{"compound": "4H-silicon carbide", "system": "Al_Si–C_i, 4H polytype, charge -1, on the Si site with 4 C at 1.88 to 1.89 Å and the C site with 4 Si at 1.88 to 1.90 Å, atom: Al with 5 C at 1.95 to 2.12 Å, part of the defect", "method": "HSE06 ΔSCF on r2SCAN geometries", "remark": "such values missed their lab check, which had only other elements", "Al 2p BE shift referenced to the aluminum-on-silicon defect with charge -1 [eV]": 0.65}
{"compound": "Hf0.5Zr0.5O2 (orthorhombic, (100) orientation) on Al2O3 (amorphous)", "system": "Al atom (bonded to 5 O at 1.79 to 1.90 Å; 2.3 Å from the defect's centre; 0.8 Å into the amorphous Al2O3 from the interface) at an O vacancy (charge -1; spin moment 1 μB; at the interface) in a stack", "method": "PBEsol ΔSCF on HSE06 geometries", "remark": "atoms' shifts narrowly missed their lab check; one small model of the interface; the alloy is an ordered stand-in; the mean of any spin-split line; the frozen core made Al's shifts 12% off in test molecules", "ΔBE(Al 2p) vs. the interior mean of defect-free amorphous Al2O3 [eV]": -0.84}